{"formula": "orthorhombic Na₅MoO₄N", "sg": "Cmcm", "case": "p-type conduction", "xc": "HSE06+SOC", "remark": "The holes are so heavy that they may hop rather than move in bands, which the calculation assumes", "highest power factor over relaxation time (300 K) [×10¹⁰ W/(m K² s)]": 10, "highest power factor over relaxation time (600 K) [×10¹⁰ W/(m K² s)]": 14, "highest power factor over relaxation time (900 K) [×10¹⁰ W/(m K² s)]": 14}
{"formula": "tetragonal RbCuO", "sg": "I4/mmm", "case": "p-type conduction", "xc": "HSE06+SOC", "remark": "The holes are so heavy that they may hop rather than move in bands, which the calculation assumes", "Seebeck coefficient at 600 K (doping 1e+18 per cm³) [μV/K]": 790, "Seebeck coefficient at 600 K (doping 1e+19 per cm³) [μV/K]": 592, "Seebeck coefficient at 600 K (doping 1e+20 per cm³) [μV/K]": 393, "Seebeck coefficient at 600 K (doping 1e+21 per cm³) [μV/K]": 192}
{"formula": "SrCa2Zn", "sg": "Immm", "xc": "DFT-r2SCAN", "magnetic moment [μB per atom]": 0.0}
{"formula": "Sc4AuC2Sb", "sg": "P-6m2", "case": "197Au Mössbauer spectrum", "xc": "DFT-r2SCAN", "quadrupole splitting (Au) [mm/s]": 0.14}